{"compound": "La6P2Te3S", "space_group": "#12", "system": "(11-2) surface plane, terminated by 3 La, with P2Te3S beneath", "method": "r2SCAN+rVV10", "γ_surf [J/m^2]": 0.72}
{"compound": "LaNi2Al5", "space_group": "Immm", "system": "(103) surface, ending in Ni over LaAl5", "method": "r²SCAN", "γ_surf [J/m^2]": 1.44}
{"compound": "In2Cr3O8", "space_group": "C2/m", "system": "(100) surface, ending in In over 2 O", "method": "r²SCAN", "γ_surf [J/m^2]": 1.40}
{"compound": "Cu4TiSe4", "space_group": "I-42m", "system": "(001) surface, ending in half a plane of Cu over 2 Se", "method": "r²SCAN", "γ_surf [J/m^2]": 0.59}
{"compound": "VP4", "space_group": "C2/c", "system": "(001) surface, ending in 2 P over V", "method": "r²SCAN", "γ_surf [J/m^2]": 0.88}
{"compound": "In2Ni3S2", "space_group": "#166", "system": "(10-11) surface plane, terminated by half a plane of NiIn, with S beneath", "method": "r²SCAN", "γ_surf [J/m^2]": 1.01}
{"compound": "D019 SnNi3", "system": "(0001) surface plane, SnNi3-terminated, with SnNi3 beneath", "method": "r²SCAN", "γ_surf [J/m^2]": 1.56}
{"compound": "TaCs2Cl6", "space_group": "#225", "system": "(111) surface plane, Cs-terminated, with 3 Cl beneath", "method": "r2SCAN+rVV10", "γ_surf [J/m^2]": 0.20}
{"compound": "MnAgPO4", "space_group": "#2", "system": "(010) surface plane, Ag-terminated, with O (out of AgO), Ag (out of AgO) and PO beneath", "method": "r2SCAN+U", "γ_surf [J/m^2]": 0.77}
{"compound": "PtSbS", "space_group": "#198", "system": "(110) surface plane, S-terminated, with Pt2SbS beneath", "method": "r²SCAN", "γ_surf [J/m^2]": 0.65}
{"compound": "Ba3BO3P", "space_group": "#194", "system": "(10-10) surface plane, terminated by 2 O, with Ba2B beneath", "method": "r²SCAN", "γ_surf [J/m^2]": 0.73}
{"compound": "Ni4ZnO5", "space_group": "#71", "system": "(011) surface plane, terminated by half a plane of Zn, with O beneath", "method": "r2SCAN+U", "γ_surf [J/m^2]": 1.56}
{"compound": "TaYbSr2O6", "space_group": "#14", "system": "(010) surface plane, O-terminated, with O and SrO beneath", "method": "r²SCAN", "γ_surf [J/m^2]": 1.32}
{"compound": "pyrochlore Zr2La2O7", "system": "(211) surface plane, terminated by half a plane of LaZr, with 2 O beneath", "method": "r²SCAN", "γ_surf [J/m^2]": 1.64}
{"compound": "Rh5ScY4", "space_group": "#123", "system": "(110) surface plane, Rh5ScY4-terminated, with Rh5ScY4 beneath", "method": "r²SCAN", "γ_surf [J/m^2]": 1.42}
{"compound": "InPdDy", "space_group": "#189", "system": "(10-10) surface plane, terminated by half a plane of InPdDy, with In beneath", "method": "r²SCAN", "γ_surf [J/m^2]": 1.32}
{"compound": "Ag2Sr", "space_group": "#74", "system": "(101) surface plane, terminated by 2 Ag, with Sr beneath", "method": "r²SCAN", "γ_surf [J/m^2]": 0.84}
{"compound": "SnCuTi", "space_group": "#186", "system": "(10-10) surface plane, CuSn-terminated, with 2 Ti beneath", "method": "r²SCAN", "γ_surf [J/m^2]": 1.43}
{"compound": "TlKO2", "space_group": "#166", "system": "(21-34) surface plane, TlKO2-terminated, with TlKO2 beneath", "method": "r²SCAN", "γ_surf [J/m^2]": 0.60}
{"compound": "Bi3Te4", "space_group": "#166", "system": "(10-11) surface plane, Bi-terminated, with Te, Te, Bi and Te beneath", "method": "r2SCAN+rVV10", "γ_surf [J/m^2]": 0.40}
{"compound": "BiCa4NTe", "space_group": "#63", "system": "(103) surface plane, BiCa4NTe-terminated, with BiCa4NTe beneath", "method": "r2SCAN+rVV10", "γ_surf [J/m^2]": 0.99}
{"compound": "B-type Sc2O3", "space_group": "C2/m", "system": "(010) surface, ending in Sc2O3 over Sc2O3", "method": "r²SCAN", "γ_surf [J/m^2]": 1.71}
{"compound": "AlPr2Ge6", "space_group": "#12", "system": "(110) surface plane, terminated by 2 Ge, with Ge beneath", "method": "r²SCAN", "γ_surf [J/m^2]": 0.94}
{"compound": "BiSbO3", "space_group": "#58", "system": "(100) surface plane, Bi-terminated, with Sb beneath", "method": "r2SCAN+rVV10", "γ_surf [J/m^2]": 0.34}